{"formula": "GaN", "case": "Nb_Ga, charge +2, atom: Ga with 4 N at 1.92 to 2.03 Å, 3.3 Å from the defect", "xc": "PBEsol ΔSCF on r2SCAN geometries", "remark": "such values missed their lab check, which had only other elements", "Ga 2p BE shift vs. pristine crystal [eV]": 0.91}
{"formula": "perovskite (SrHfO3)_8 cell with Sc occupying 1 and Nb occupying 1 of the Hf positions", "case": "most stable configuration found, fully relaxed, P-1 symmetry, pseudocubic a ≤ b ≤ c", "xc": "LDA", "remark": "the same calculation in PBEsol on the r2SCAN+rVV10 structure missed its lab check", "electronic contribution to the permittivity along a": 4.58, "ε∞ (E ∥ b)": 4.61, "ε∞ along c": 4.62}
{"formula": "Y-doped wurtzite Al0.75Sc0.25N with Y on 8.33% of cation sites", "case": "zero stress, single Al32Sc12Y4N48 SQS, monodomain state", "xc": "HSE06", "remark": "not checked against measurements", "elastic stiffness coefficient c11 (Voigt notation) [GPa]": 296, "elastic stiffness coefficient c12 (Voigt notation) [GPa]": 147, "elastic stiffness coefficient c13 (Voigt notation) [GPa]": 128, "elastic stiffness coefficient c33 (Voigt notation) [GPa]": 221, "elastic stiffness coefficient c44 (Voigt notation) [GPa]": 98}
{"formula": "SnMo6S8 Chevrel phase", "case": "cell and coordinates from the r²SCAN meta-GGA", "xc": "PBEsol", "Sharvin conductance per unit area through the (0001) plane [×10¹⁵ S/m²]": 0.268, "Sharvin conductance per unit area through the (10-10) plane [×10¹⁵ S/m²]": 0.237, "Sharvin conductance per unit area through the (11-20) plane [×10¹⁵ S/m²]": 0.233, "Sharvin conductance per unit area through the (10-11) plane [×10¹⁵ S/m²]": 0.257}
{"formula": "B-for-S substitution in a freestanding 1T-phase HfS2 monolayer", "xc": "dielectric-dependent range-separated hybrid r2SCAN", "remark": "depends on the cell's size; such values missed their lab check", "(0/2−) CTL above the VBM [eV]": 2.48, "(0/2−) CTL below the CBM [eV]": 0.58, "charge-state transition energy E(0/-2) on the absolute vacuum scale [eV]": -5.02}
{"formula": "the gas-phase ion-pair formation e⁻ + LaO → La⁺ + O⁻ + e⁻", "xc": "CCSD(T)//ωB97X-D3(BJ)", "remark": "not checked against measurements; an atom's spin-orbit lowering may be too small", "thermochemical threshold Eth(0 K) [eV]": 12.20}
{"formula": "monoclinic HfO2", "sg": "P21/c", "case": "N_i, charge 0, spin 1/2, about C1 symmetry, nucleus: O with 4 Hf at 2.16 to 2.25 Å, 2.76 Å from the atom with the most spin", "xc": "HSE06", "Fermi contact hyperfine coupling a_iso of ¹⁷O [MHz]": -14.0, "anisotropic ¹⁷O hyperfine coupling constant b (A∥ = a + 2b) [MHz]": -4.65, "electric quadrupole interaction constant eQV_zz/h of O-17 [MHz]": -0.79, "η": 0.35, "atomic spin population (Voronoi partitioning) [electrons]": 0.028, "integrated s spin density inside the atomic PAW sphere [electrons]": 0.002}
{"formula": "amorphous InGaZnO4 containing one interstitial O2 molecule", "case": "at a site beside a void where it rests at charge 0 as a triplet O2 molecule, with O bonded to Zn at 2.47 Å, and O bonded to In at 2.52 Å, In at 2.59 Å, Fermi level at the conduction band minimum, against O2 gas", "xc": "HSE06", "remark": "a learned potential made the glass; not checked against measurements, and a related check on crystals missed; without dispersion; one site in one model", "energy required to form the defect in charge state 0 [eV]": 1.35, "energy required to form the defect in charge state -1 [eV]": 0.42, "energy required to form the defect in charge state -2 [eV]": -0.22}
{"formula": "Mg-doped rutile TiO2 with 1 Mg replacing Ti and 1 O vacancy per 8 formula units", "case": "lowest-energy config. found, (001) film, +2% biaxial strain, SG Cm, ideal rutile axes a ≤ b, single-domain, 0 K, const. strain", "xc": "LDA", "remark": "the same calculation in r2SCAN+rVV10 missed its lab check; functionals disagree on whether it's polar; undoped rutile TiO2 comes out much too soft", "cross-plane relative permittivity εr from the D–E chord between ±1 MV/cm": 100, "induced out-of-plane polarisation at a field of 1 MV/cm, in the stiffer sense [μC/cm²]": 8.51, "energy-storage density W at 1 MV/cm normal to the film in the stiffer sense [J/cm³]": 4.08}
{"formula": "p(2×2) asymmetric-dimer reconstruction of clean Si(100)", "case": "O atom (in Cl2MoO; bonded to Mo, and to Si of the surface) of reacted MoOCl4 (split into Cl2MoO (on Si) and 2 × Cl (on Si)), at a coverage of 0.85/nm²", "xc": "r2SCAN ΔSCF on r2SCAN+rVV10 geometries", "remark": "not checked against measurements; other products may be lower", "initial-state part of BE(O 1s) − BE(1s of Mo-bonded O in MoOCl4 gas) [eV]": -1.08}
{"formula": "substitutional Ag at a lattice site 2.2 Å below the stepped Rh(211) surface", "xc": "rev-vdW-DF2", "height of the silver atom over the uppermost atoms of the pristine surface [Å]": -2.26, "off-site displacement of Ag [Å]": 0.03, "distance between Ag and the closest Rh atom [Å]": 2.67, "Bader effective charge of Ag [e]": 0.05, "maximum relaxation distance of any host atom [Å]": 0.06}
{"formula": "aqueous-phase Ge–H bond breaking by the OH⁻ ion in GeH(GeH3)2-H (a molecular model of germanium)", "case": "1 further explicit water, etchant at 1 mol/L, direct path with no adduct", "xc": "LC-ωPBE-D3(BJ)/SMD//B3LYP-D4", "remark": "this method missed its lab check; no saddle was found, so a constrained structure stands in for it; with so few waters the separated reactants lie too high, so the etchant seems too reactive", "G_rel of the first TS (Ge-O forming, Ge-H breaking) at 25 °C, referenced to the free reactants [kJ mol⁻¹]": 104.7}
{"formula": "rutile TiO2 supercell (8 formula units) with 1 Al substituting for Ti and 1 F for O", "case": "IrO2-clamped (110) epitaxial film, most stable arrangement identified, space group Cm, ideal rutile axis convention with a ≤ b", "xc": "PBEsol on r2SCAN+rVV10 geometries", "remark": "not checked against measurements", "average oxygen Born charge along a [e]": -2.89, "average Z*bb(O) [e]": -2.89, "site-averaged BEC of O along c [e]": -2.99, "average fluorine Born charge along a [e]": -1.64, "average Z*bb(F) [e]": -1.64, "site-averaged BEC of F along c [e]": -1.56}
{"formula": "electron-induced dipolar dissociation of gaseous VO(NH2)2 into VO(NH2)⁺ and NH2⁻", "xc": "ωB97M-V//ωB97X-D3(BJ)", "remark": "not checked against measurements", "thermochemical threshold Eth(0 K) [eV]": 10.80}
{"formula": "ion-pair production in the gas phase (e + InH2(NiPr2) → InH(NiPr2)⁺ + H⁻ + e)", "xc": "B2GP-PLYP-D3(BJ)//ωB97X-D3(BJ)", "remark": "not checked against measurements", "thermochemical threshold Eth(0 K) [eV]": 8.23}
{"formula": "unsupported (0001) nanosheet of 6 cation layers taken from the wurtzite polymorph of AlN (P6_3mc)", "case": "2 each of Cl⁻ and H⁺ adsorbed on the positive and negative surfaces, respectively, per 2×2 cell of 33 Å²", "xc": "LDA on r2SCAN+rVV10 geometries", "remark": "not checked against measurements; sensitive to the arrangement of H", "vacuum level difference between the polar faces (positive minus negative) [eV]": -0.88}
{"formula": "amorphous indium zinc oxide with an atomic In:Zn ratio of 2:1", "case": "In atom (bonded to 5 O at 2.04 to 2.24 Å) (the higher in coupling of 2 such), sample 2, generated by quenching, no defect introduced", "xc": "r2SCAN with semicore states", "remark": "such values missed their lab check, which had only other elements; a learned potential made the glass", "¹¹⁵In NQCC (C_Q) [MHz]": 186}
{"formula": "Pt5ZnP", "sg": "P4/mmm", "case": "cell and coordinates from the r²SCAN meta-GGA", "xc": "PBEsol", "Sharvin conductance per unit area through the (001) plane [×10¹⁵ S/m²]": 0.485, "Sharvin conductance per unit area through the (100) plane [×10¹⁵ S/m²]": 0.497, "Sharvin conductance per unit area through the (110) plane [×10¹⁵ S/m²]": 0.502, "Sharvin conductance per unit area through the (101) plane [×10¹⁵ S/m²]": 0.507, "Sharvin conductance per unit area through the (111) plane [×10¹⁵ S/m²]": 0.511}
{"formula": "ilmenite-structured RbTaO3", "case": "relaxed to zero stress, R-3 symmetry", "xc": "r2SCAN+rVV10", "remark": "not checked against measurements; the ilmenite-type cell's phonons weren't tested", "average bond length at the Rb sites [Å]": 2.883, "Rb effective coordination number": 7, "average bond length at the Ta sites [Å]": 1.990, "Ta effective coordination number": 5.9}
{"formula": "GaP", "case": "Ru_Ga, N↑ − N↓ equivalent to 2 μB at q = -1 and 3 μB at q = -2", "xc": "r2SCAN", "remark": "the spin is unsure; this method missed its lab check", "(−/2−) CTL above the VBM [eV]": 1.60, "(−/2−) CTL below the CBM [eV]": 0.25}
{"formula": "In2O3 (amorphous)", "case": "In atom (bonded to 6 O; 3.39 Å from the defect) at an O vacancy holding one H (charge -1; as H on metal; the missing O was bonded to 3 In; nearest metals In at 1.4 Å, In at 1.9 Å, In at 2.3 Å, In at 3.1 Å and In at 3.8 Å)", "xc": "r2SCAN", "remark": "not checked against measurements; a learned potential made the glass; metals trap two of the electrons, and in HSE06 such forms are almost never as stable as charge +1; without the cell's charged background, about 0.2 eV higher per unit of positive charge; with the core hole its sign may differ", "initial-state indium 1s core-electron binding energy minus its mean value in the film without defects [eV]": -0.02, "defect-induced initial-state shift in the In 1s binding energy of the same atom [eV]": 0.18}
{"formula": "elementary step H2O* + Cl* → HCl* + OH* on Mo(321)", "xc": "rev-vdW-DF2", "O–H distance in the transition state, breaking bond [Å]": 1.69, "forming H-Cl bond distance at the TS [Å]": 1.38, "magnitude of the TS imaginary frequency with the slab atoms held fixed [cm-1]": 94, "Bader charge on the adsorbate in the transition state (net) [e]": -0.65, "zero-point energy correction to the forward activation energy [eV]": -0.10}
{"formula": "freestanding (011)-oriented Hf0.5Zr0.5O2 thin film 8 cation layers thick, cut from the ferroelectric orthorhombic Pca2_1 phase", "case": "polar axis c, Hf and Zr in alternate planes, with 1 × (3 O replaced by 2 N) on each face per 37 Å² cell", "xc": "HSE06 on r2SCAN+rVV10 geometries", "remark": "not checked against measurements; includes the effect of the field from its faces' net charge", "excess energy normalised to surface area, averaged over both sides, taking the crystal and free NH3 and H2O at 0 K as zero [J m⁻²]": 3.193, "E_rel w.r.t. bulk monoclinic P21/c, NH3(g) and H2O(g) at 0 K [meV per cation]": 1000.1}
{"formula": "bare beta-Ga2O3(010)", "case": "reaction Ga* + CH3SH(g) → Ga(SCH3)* + H* (on O) at a top Ga atom (originally bonded to 3 O), 1.37 nm² surface cell", "xc": "rev-vdW-DF2//r2SCAN+rVV10", "remark": "not checked against measurements; the surface is metastable, as it has a lower form", "reaction energy of the ligand's uptake [eV]": -3.01}